First-principles data

Task: estimate the GGA-PBEsol result for the yttrium gallium carbide Y2GaC (R-3m).
Answer: lowest zone-center optical phonon frequency (negative if imaginary) 96.70 1/cm

Q: What does GGA-PBEsol give for Rh5Cd intermetallic (P4/mmm) (+2.4% axial strain in the [110] direction)?
A: The lowest zone-center optical phonon frequency (negative if imaginary) is 80.24 1/cm.

Q: What does r²SCAN give for HgSn4SeTe4 (I4mm) (same cell size and shape as PbSn4SeTe4) (remark: doubtful: the cells may differ in a second way, such as a distortion that only some of them made, so their differences needn't come from the stated change)?
A: The lowest zone-center optical phonon frequency (negative if imaginary) is -79.17 1/cm.

Task: estimate the r²SCAN result for PdAlSb (F-43m).
Answer: lowest zone-center optical phonon frequency (negative if imaginary) 165.5 1/cm

Task: estimate the GGA-PBEsol result for SrAuNiZn intermetallic (R3m).
Answer: lowest zone-center optical phonon frequency (negative if imaginary) 41.26 1/cm

Task: estimate the PET-OMAD-S+D3(BJ) (machine-learned potential) result for RbSrSbCl6 (P312) (remark: doubtful: it relaxed to a cell whose proportions differ from the given one's by over 8%).
Answer: lowest zone-center optical phonon frequency (negative if imaginary) -29.18 1/cm

Task: estimate the r²SCAN result for the cobalt platinum palladium silicide Co2PtPdSi2 (P4mm) (+2.25% strain along [110], no Poisson relaxation).
Answer: lowest zone-center optical phonon frequency (negative if imaginary) 80.64 1/cm

Q: What does SG4 give for chalcopyrite copper indium diselenide (I-42d)?
A: The lowest zone-center optical phonon frequency (negative if imaginary) is 50.92 1/cm.